formula  symmetry  case  method  remark  result
wurtzite InN  P63mc  interstitial Na, with the pure elements as reservoirs  rev-vdW-DF2 with HSE06 band edges  an unsure finite-size correction; a lower state may be missing; not checked against measurements  defect formation enthalpy with the Fermi energy at midgap 0.28 eV; ground-state defect charge for E$_{F}$ − E$_{V}$ = E$_{g}$/2 1 e
cubic BP  -  nickel in an interstitial position, using elemental reference phases for the atomic chemical potentials  r²SCAN with HSE06 band edges  a lower state may be missing; not checked against measurements  defect formation enthalpy with the Fermi energy at midgap 2.80 eV; ground-state defect charge for E$_{F}$ − E$_{V}$ = E$_{g}$/2 0.00 e
cubic Sc$_{2}$O$_{3}$  Ia-3, no. 206  phosphorus at the oxygen position, using elemental reference phases for the atomic chemical potentials  HSE06  not checked against measurements  defect formation enthalpy with the Fermi energy at midgap 7.25 eV; ground-state defect charge for E$_{F}$ − E$_{V}$ = E$_{g}$/2 1 e; energy of formation for net charge +3 with the electron chemical potential at the VBM -1.08 eV; energy of formation for net charge +1 with the electron chemical potential at the VBM 4.39 eV; energy of formation for net charge -1 with the electron chemical potential at the VBM 11.64 eV
ordered GeSe$_{0.75}$S$_{0.25}$  P-1, no. 2  copper at the germanium position, ordered alloy, Wyckoff site 2i with 1 S and 2 Se neighbors at an average distance of 2.53 Å, chemical potentials of the pure elements  rev-vdW-DF2 with HSE06 band edges  not checked against measurements  defect formation enthalpy with the Fermi energy at midgap 0.45 eV; ground-state defect charge for E$_{F}$ − E$_{V}$ = E$_{g}$/2 -1 e
ordered Ge$_{0.25}$Si$_{0.75}$  P-4m2, no. 115  platinum at the germanium position, ordered alloy, chemical potentials referenced to the elemental phases  rev-vdW-DF2 with HSE06 band edges  not checked against measurements  defect formation enthalpy with the Fermi energy at midgap 0.09 eV; ground-state defect charge for E$_{F}$ − E$_{V}$ = E$_{g}$/2 0.00 e
zinc-blende GaAs  -  bromine at the arsenic position, using elemental reference phases for the atomic chemical potentials  HSE06  not checked against measurements  defect formation enthalpy with the Fermi energy at midgap 1.18 eV; ground-state defect charge for E$_{F}$ − E$_{V}$ = E$_{g}$/2 2 e; energy of formation for net charge +2 with the electron chemical potential at the VBM -0.18 eV
molybdenite (MoS$_{2}$)  P6$_{3}$/mmc, no. 194  platinum in an interstitial position, using elemental reference phases for the atomic chemical potentials  r²SCAN+rVV10 with HSE06 band edges  a lower state may be missing; not checked against measurements  defect formation enthalpy with the Fermi energy at midgap 1.74 eV; ground-state defect charge for E$_{F}$ − E$_{V}$ = E$_{g}$/2 0.00 e
alpha-GeSe  Pnma  Ru on Ge's site, with the pure elements as reservoirs  r²SCAN+rVV10 with HSE06 band edges  not checked against measurements  defect formation enthalpy with the Fermi energy at midgap 1.01 eV; ground-state defect charge for E$_{F}$ − E$_{V}$ = E$_{g}$/2 0.00 e
ZnInGaO$_{4}$  R3m, no. 160  gadolinium at the gallium position, using elemental reference phases for the atomic chemical potentials  HSE06  the guest's 4f shell is frozen; not checked against measurements  defect formation enthalpy with the Fermi energy at midgap -2.58 eV; ground-state defect charge for E$_{F}$ − E$_{V}$ = E$_{g}$/2 0.00 e; energy of formation for net charge 0 with the electron chemical potential at the VBM -2.58 eV
ordered InAs$_{0.25}$P$_{0.75}$  P-43m, no. 215  nitrogen at the phosphorus position, ordered alloy, chemical potentials referenced to the elemental phases  r²SCAN+rVV10 with HSE06 band edges  not checked against measurements  defect formation enthalpy with the Fermi energy at midgap 1.34 eV; ground-state defect charge for E$_{F}$ − E$_{V}$ = E$_{g}$/2 0.00 e
ordered Hf$_{0.5}$Zr$_{0.5}$O$_{2}$  Cmmm, no. 65  aluminum in an interstitial position, using elemental reference phases for the atomic chemical potentials  HSE06  a lower state may be missing; not checked against measurements  defect formation enthalpy with the Fermi energy at midgap -2.82 eV; ground-state defect charge for E$_{F}$ − E$_{V}$ = E$_{g}$/2 3 e; energy of formation for net charge +3 with the electron chemical potential at the VBM -10.79 eV; energy of formation for net charge +2 with the electron chemical potential at the VBM -5.88 eV
monoclinic As$_{2}$Te$_{3}$  -  carbon at the arsenic position, 4i site, CN = 3 (Te), d$_{avg}$ = 2.67 Å, each μ equal to that of the pure element  HSE06  a lower state may be missing; not checked against measurements  defect formation enthalpy with the Fermi energy at midgap 3.65 eV; ground-state defect charge for E$_{F}$ − E$_{V}$ = E$_{g}$/2 1 e; energy of formation for net charge +1 with the electron chemical potential at the VBM 3.26 eV; energy of formation for net charge 0 with the electron chemical potential at the VBM 3.73 eV
tetragonal ZrO$_{2}$  -  magnesium at the zirconium position, using elemental reference phases for the atomic chemical potentials  HSE06  a hybrid suits this metal reservoir poorly; not checked against measurements  defect formation enthalpy with the Fermi energy at midgap 4.45 eV; ground-state defect charge for E$_{F}$ − E$_{V}$ = E$_{g}$/2 -2 e; energy of formation for net charge +2 with the electron chemical potential at the VBM 4.76 eV; energy of formation for net charge 0 with the electron chemical potential at the VBM 6.82 eV; energy of formation for net charge -2 with the electron chemical potential at the VBM 10.19 eV
zincite (ZnO)  -  phosphorus at the zinc position, using elemental reference phases for the atomic chemical potentials  rev-vdW-DF2 with HSE06 band edges  an unsure finite-size correction; not checked against measurements  defect formation enthalpy with the Fermi energy at midgap -2.15 eV; ground-state defect charge for E$_{F}$ − E$_{V}$ = E$_{g}$/2 3 e
hexagonal GaN  -  lithium in an interstitial position, using elemental reference phases for the atomic chemical potentials  r²SCAN with HSE06 band edges  a lower state may be missing; not checked against measurements  defect formation enthalpy with the Fermi energy at midgap 0.25 eV; ground-state defect charge for E$_{F}$ − E$_{V}$ = E$_{g}$/2 1 e
β-Si3N4  P63/m  Sb on Si's site, with the pure elements as reservoirs  HSE06  not checked against measurements  defect formation enthalpy with the Fermi energy at midgap 6.76 eV; ground-state defect charge for E$_{F}$ − E$_{V}$ = E$_{g}$/2 1 e; energy of formation for net charge +1 with the electron chemical potential at the VBM 3.88 eV; energy of formation for net charge -1 with the electron chemical potential at the VBM 9.69 eV; energy of formation for net charge -3 with the electron chemical potential at the VBM 19.80 eV